DFT results

AuPd5As (#123), zinc on the palladium site (11-fold site), sublattice concentration 1/20 by BEEF-vdW (remark: doubtful: it includes the strain energy of another functional's geometry) → energy of substitution -0.20 eV
Ti6Pb2O (P-3m1), Bi substituting for Pb, 1 in 6 by DFT-r2SCAN → energy of substitution 0.02 eV
NbWMoSe6 (Cm), N substituting for Se (site 3 of 6), 1 in 18 by rev-vdW-DF2 (remark: doubtful: it includes the strain energy of another functional's geometry) → energy of substitution 0.83 eV
wolframite-type scandium tantalate (#13), lead on the scandium site, sublattice concentration 1/4 by MS1 (remark: doubtful: it includes the strain energy of another functional's geometry) → energy of substitution 8.12 eV
Sr4N2BrI (#166), phosphorus on the nitrogen site, sublattice concentration 1/8 by MS-PBEl (remark: doubtful: it includes the strain energy of another functional's geometry) → energy of substitution -0.90 eV
copper, substitutional antimony impurity, sublattice concentration 1/27 by r2SCAN+SOC (remark: doubtful: it includes the strain energy of another functional's geometry) → energy of substitution 0.83 eV
Zn2Cd3MgO6 (#6), antimony on the magnesium site, sublattice concentration 1/4 by DFT-HSE06 → energy of substitution 3.90 eV
D024 Pd3Ti, ruthenium on the titanium site (site 1 of 2), sublattice concentration 1/12 by DFT-r2SCAN → energy of substitution 3.37 eV
cubic calcium metasilicate perovskite, rhodium on the silicon site, sublattice concentration 1/8 by vdW-DF2 → energy of substitution 6.34 eV
Ni2SrSi2N (#139), barium on the strontium site, sublattice concentration 1/5 by r2SCAN+SOC (remark: doubtful: it includes the strain energy of another functional's geometry) → energy of substitution 0.54 eV
Cu2HfSe3 (P-1), P substituting for Se (next to 3 Cu and 3 Hf), 1 in 12 by PET-OMat-S (machine-learned potential) → energy of substitution 0.68 eV
HfGeSiN4 (#8), tin on the hafnium site (6-fold site), sublattice concentration 1/4 by r2SCAN+rVV10 (remark: doubtful: it includes the strain energy of another functional's geometry) → energy of substitution 4.23 eV
Sc3Si2 (P4/mbm), Al substituting for Si, 1 in 12 by DFT-HSE06 → energy of substitution 1.12 eV
Nb5Ta2Ti (#139), zirconium on the titanium site, sublattice concentration 1/4 by r2SCAN+SOC (remark: doubtful: it includes the strain energy of another functional's geometry) → energy of substitution 0.23 eV
PtSSe, tellurium on the selenium site (site 2 of 3) in a sheet, sublattice concentration 1/9 by DFT-PBEsol → energy of substitution 0.24 eV
Sc5RhAg4 (P4/mmm), Ta substituting for Sc (next to 8 Ag), 1 in 20 by DFT-PBEsol → energy of substitution 2.06 eV